Simulation summary

## clean (111) surface of copper, reaction BuNH2 → C4H10N* + H* (by C-H scission; BuNH2 = butylamine), 0.88 nm² supercell
rev-vdW-DF2//r2SCAN+rVV10 results
remark: r2SCAN+rVV10 missed its lab check on barriers
activation barrier relative to the adsorbed state: 1.23 eV
transition-state level, with the zero of energy at the separated reactants: 0.23 eV

## dehydrated amorphous SiO2 with 1.4 free OH groups per nm² and strained, exposed Si atoms, reaction SiCl4 → SiCl3* + Cl*, 1.45 nm² supercell
ωB97M-V//r2SCAN+rVV10 results
remark: r2SCAN+rVV10 missed its lab check on barriers; one patch of a glass that a learned potential made; the slab has a lower form
activation barrier relative to the adsorbed state: 1.00 eV
transition-state level, with the zero of energy at the separated reactants: 0.38 eV

## Cl/Si(100)-(2×1) with Cl-Si-Si-Cl dimers, etch step (*Si)2(*SiCl)Si• + CHF3(g) → (*Si)2(*SiCl)SiF + CHF2(g) (the dangling bond taking F from CHF3), 1.18 nm² surface cell
r2SCAN+rVV10 results
remark: this method missed its lab check on barriers; semilocal DFT tends to lower or remove radicals' barriers
E_a (from the adsorbed state): 0.91 eV
transition-state energy minus the sum of the isolated reactant energies: 0.71 eV
E_a,rev (from adsorbed products): 1.18 eV
overall activation energy (maximum energy rise from any state to any later state, desorption included): 0.91 eV

## InF3(01-12), ligand transfer F* + Si(CH3)4 → CH3* + SiF(CH3)3, which hands CH3 to a top In atom (originally bonded to 6 F), 1.17 nm² cell
HSE06-D3(BJ)//r2SCAN+rVV10 results
remark: r2SCAN+rVV10 missed its lab check on barriers; a lower path may exist
E_a from the adsorbed state: 0.89 eV
relative energy of the transition state, with the separated reactants as zero: 0.45 eV
reverse activation barrier relative to the adsorbed products: 1.53 eV
overall energy barrier, desorption included (largest energy rise from any state to any later state): 0.98 eV

## otherwise clean Si0.5Ge0.5(001)-2×1, strained to the lattice of Si (−2.0%), reaction BCl2* → BCl* + Cl* (decomposition of an adsorbed fragment; the group's Cl moves to a surface Si atom that is two bonds from its site, and its B atom bonds to a surface Ge atom that is two bonds from its site) at the two atoms of one dimer (Si-BCl2 and Si-Cl), 2.36 nm² cell
r2SCAN+rVV10 results
remark: this method missed its lab check on barriers; a state with two lone dangling bonds may have a lower, spin-polarized form; one random arrangement of the alloy
ΔE‡ (from the start of the path): 0.68 eV
reverse activation barrier E_a(rev): 0.63 eV

## OH-terminated amorphous Al2O3 (7.2 OH nm⁻²), reaction BuPO3H2 → O2P(OH)Bu* + H* (by O-H scission; BuPO3H2 = butylphosphonic acid), 1.11 nm² supercell
HSE06-D3(BJ)//r2SCAN+rVV10 results
remark: r2SCAN+rVV10 missed its lab check on barriers; one patch of a glass that a learned potential made; other bonds change too; the slab has a lower form
activation barrier relative to the adsorbed state: 0.77 eV
transition-state level, with the zero of energy at the separated reactants: -1.81 eV

## methylated silica glass (SiCOH) with equal numbers of methyl groups and Si atoms (simulation cell Si22C22O33H66), reaction Si-CH3 + HCl → Si-Cl + CH4 of one molecule with one Si-CH3 bond, at the bond with the most stable TS found
rev-vdW-DF2 on r2SCAN+rVV10 geometries results
remark: barely checked against measurements; the glass is a bond-switching model; probably about 0.2 eV too low, to judge by coupled cluster on molecules
activation barrier ΔE‡ referenced to the molecule's most stable precursor state at the bond: 1.48 eV

## hydrogen-terminated Ge(110) surface, reaction GeH4(g) + H* → GeH3* + H2(g) (exchange with a surface group; the molecule's Ge atom gives one of its own H atoms to the leaving group, and takes the surface's) at a surface Ge atom, 1.36 nm² surface cell
HSE06-D3(BJ)//r2SCAN+rVV10 results
remark: not checked against measurements; the saddle covers only part of the step
E_a from the adsorbed state: 2.14 eV
ΔE‡ measured from the infinitely separated reactants: 1.92 eV
E_a,rev (from adsorbed products): 2.45 eV
overall activation energy, largest rise from any state to a later one, with desorption included: 2.14 eV

## hydroxylated HfO2 (monoclinic) (-111), 2.3 terminal + 2.3 bridging OH/nm^2, reaction O-H* + SiPh(OMe)3 → O-SiPh(OMe)2* + MeOH (first ligand exchange), 1.31 nm² surface cell
rev-vdW-DF2//r2SCAN+rVV10 results
remark: r2SCAN+rVV10 missed its lab check on barriers; a higher saddle may lie on the way; the saddle covers only a later part of the step
ΔE‡ (from the start of the path): 0.67 eV
ΔE‡ measured from the infinitely separated reactants: -1.27 eV
E_a,rev (from adsorbed products): 1.48 eV
overall activation energy, largest rise from any state to a later one, with desorption included: 1.04 eV

## clean (110) surface of molybdenum, reaction C5H14NSi* + H2 → SiMe3(NMe2) + H* at a full inhibitor layer of (dimethylamino)trimethylsilane (bound by SiMe3(NMe2) → SiC5H14N* + ½ H2; 2.0 per nm²), 1.54 nm² supercell
r2SCAN+rVV10 results
remark: this method missed its lab check on layers' densities and losses
activation barrier relative to the adsorbed state: 0.20 eV
transition-state level, with the zero of energy at the separated reactants: -0.03 eV
maximum activation energy from any minimum along the reaction path: 1.32 eV
ΔE_rxn (separated reactants → adsorbed products): -0.59 eV
reaction energy including product desorption, relative to the separated reactants: 0.46 eV
desorption energy of the gaseous by-product: 1.05 eV

## native copper oxide modeled as Cu2O(100) with 5.6 bridging OH nm⁻², reaction CoCp2 → C10H9Co* + H* (by C-H scission; CoCp2 = bis(cyclopentadienyl)cobalt), 1.43 nm² supercell
optB88-vdW//r2SCAN+rVV10 results
remark: r2SCAN+rVV10 missed its lab check on barriers; a higher saddle may lie on the way
activation barrier relative to the adsorbed state: 1.32 eV
transition-state level, with the zero of energy at the separated reactants: 0.51 eV

## bare β-Si3N4(0001), reaction ZnEt2 → ZnEt* + Et* (dissociative adsorption), 1.50 nm² supercell
r2SCAN+rVV10 results
remark: this method missed its lab check on barriers; no saddle was found
activation barrier (from the start of the path): 0.00 eV

## bare cobalt (0001) facet, etch step HCl(g) → Cl (on 3 Co) + H (on 3 Co) (HCl breaking its H-Cl bond), 0.84 nm² surface cell
r2SCAN+rVV10 results
remark: not checked against measurements; no saddle was found; the barrier from the intact adsorbed state is unknown
ΔE‡ relative to the initial state: 0.00 eV

## monoclinic ZrO2(-111), hydroxylated (4.5 bridging OH per nm²), reaction Ru(dmbd)(CO)3 → RuC9H10O3* (in which its C bonds to the surface's O; Ru(dmbd)(CO)3 = tricarbonyl(2,3-dimethylbutadiene)ruthenium), 1.33 nm² supercell
HSE06-D3(BJ)//r2SCAN+rVV10 results
remark: r2SCAN+rVV10 missed its lab check on barriers
activation barrier relative to the adsorbed state: 1.07 eV
transition-state level, with the zero of energy at the separated reactants: -0.04 eV

## otherwise H-covered 4H-SiC(000-1), reaction C3H8(g) → CH(CH3)2* + H* (dissociative adsorption) at two neighbouring top atoms (bare C and bare C), 0.98 nm² cell
RPBE//r2SCAN+rVV10 results
remark: r2SCAN+rVV10 missed its lab check on barriers; a lower path may exist; a spin crossing wasn't calculated
E_a from the adsorbed state: 0.56 eV
ΔE‡ measured from the infinitely separated reactants: 0.74 eV
reverse activation barrier E_a(rev): 2.69 eV
overall energy barrier (largest rise from any state to a later one): 0.74 eV

## clean (110) surface of tungsten, reaction Hf(NEtMe)4 → C12H31HfN4* + H* (by C-H scission; Hf(NEtMe)4 = tetrakis(ethylmethylamido)hafnium), 1.13 nm² supercell
r2SCAN+rVV10 results
remark: this method missed its lab check on barriers; crowded by its periodic images
activation barrier relative to the adsorbed state: 0.43 eV
transition-state level, with the zero of energy at the separated reactants: -3.41 eV

## bare TiN(100), reaction Ru(EtCp)2 → C14H17Ru* + H* (by C-H scission, on the surface's metal atoms; Ru(EtCp)2 = bis(ethylcyclopentadienyl)ruthenium) at a full inhibitor layer of hexanethiol (bound by HexSH → C6H13S* + ½ H2; 5.6 per nm²), 1.78 nm² cell
optB88-vdW//r2SCAN+rVV10 results
remark: not checked against measurements; from a constrained structure, not a true saddle; its electronic state is in doubt
activation barrier relative to the adsorbed state: 7.13 eV

## clean wurtzite ZnO(10-10) surface, ligand transfer O* + Htfac → O-H* + tfac* (tfac = trifluoroacetylacetonate), which hands tfac to a top Zn atom (originally bonded to 3 O), 1.34 nm² surface cell
HSE06-D3(BJ)//r2SCAN+rVV10 results
remark: not checked against measurements; a higher saddle may lie on the way; a lower path may exist; the saddle covers only a later part of the step; the saddle may be that of another motion
ΔE‡ relative to the initial state: 0.05 eV
relative energy of the transition state, with the separated reactants as zero: -1.72 eV
overall barrier (largest rise from any state to a later one): 0.05 eV

## Ti(0001) + 3.4 F nm⁻² (terrace), etch step *TiF3 + *F → TiF4(g) (the Ti is an adatom, and takes F from the terrace), 1.19 nm² surface cell
rev-vdW-DF2//r2SCAN+rVV10 results
remark: not checked against measurements; a higher saddle may lie on the way; its electronic state is in doubt; r2SCAN+rVV10's magnetism here may be an artefact
activation barrier: 0.51 eV
reverse activation barrier relative to the adsorbed products: 0.21 eV
overall energy barrier, desorption included (largest energy rise from any state to any later state): 4.24 eV

## fluorinated (110) facet of rutile-phase SnO2 bearing 4.7 terminally bonded and 4.7 bridge-bonded fluorine atoms per nm², etch step *SnF + *O + HF(g) + H2O(g) → *SnF-F + *O-H + H2O(g) (HF splitting its H-F bond over SnF and O, with H2O as the proton's relay), 1.29 nm² surface cell
RPBE//r2SCAN+rVV10 results
remark: not checked against measurements; a barrierless path may exist; a higher saddle may lie on the way; sensitive to the slab's thickness; the products lie above the transition state; the saddle covers only a later part of the step
ΔE‡ relative to the initial state: 0.28 eV
relative energy of the transition state, with the separated reactants as zero: 0.05 eV

## bare β-Mo2N(001), etch step HBr(g) → Br (on 2 Mo) + H (on 1 N) (HBr splitting its H-Br bond, starting over Mo and N), 1.44 nm² cell
r2SCAN+rVV10 results
remark: not checked against measurements; r2SCAN+rVV10's magnetism here may be an artefact; the surface is metastable, as it has a lower form
E_a from the adsorbed state: 0.02 eV
relative energy of the transition state, with the separated reactants as zero: -0.49 eV
barrier height for the reverse reaction: 1.53 eV
overall barrier (largest rise from any state to a later one): 0.02 eV

## bare C54-TiSi2(001), reaction MoCp2H2 → MoH2(C5H5)* + C5H5* (MoCp2H2 = bis(cyclopentadienyl)dihydridomolybdenum), 1.57 nm² cell
rev-vdW-DF2//r2SCAN+rVV10 results
remark: r2SCAN+rVV10 missed its lab check on barriers; a higher saddle may lie on the way; other bonds change too; the adsorbed molecule has a nearly broken bond; the slab has a lower form
activation barrier relative to the adsorbed state: 1.05 eV

## fluorinated rutile GeO2(110), with 5.6 terminal F and 5.6 bridging F per nm², etch step *GeF2 + HCl(g) → *GeF2-Cl + H (on 1 O) (HCl splitting its H-Cl bond), at a site with one Ge that starts bonded to O at 1.84, O at 1.84, O at 1.86, O at 1.86, F at 1.92 and F at 1.92 Å, 1.07 nm² cell
rev-vdW-DF2//r2SCAN+rVV10 results
remark: not checked against measurements; sensitive to the slab's thickness
E_a (from the adsorbed state): 2.38 eV
transition-state energy minus the sum of the isolated reactant energies: 2.14 eV

## F-terminated bixbyite Y2O3(111) (3.1 F nm⁻²), ligand transfer F* + SiCl2(CH3)2 → Cl* + SiFCl(CH3)2, which hands Cl to a top Y atom (originally bonded to 3 O and 3 F), 1.94 nm² surface cell
r2SCAN+rVV10 results
remark: this method missed its lab check on barriers
E_a from the adsorbed state: 1.06 eV
relative energy of the transition state, with the separated reactants as zero: 0.29 eV
reverse activation barrier relative to the adsorbed products: 1.66 eV
overall energy barrier, desorption included (largest energy rise from any state to any later state): 1.06 eV